Calculated properties

Hf$_{2}$Ti$_{2}$NbN$_{5}$ (hafnium titanium niobium nitride) (R3m)
functional: GGA-PBEsol
density of states within about 0.4 eV of the Fermi level: 0.385 states/eV per atom

Ga$_{2}$In$_{2}$PSb$_{3}$ (R3m), substitutional Pb on the Ga site (next to 3 P and 1 Sb), 12.5% Pb-doped
functional: optB88-vdW
density of states within about 0.4 eV of the Fermi level: 0.157 states/eV per atom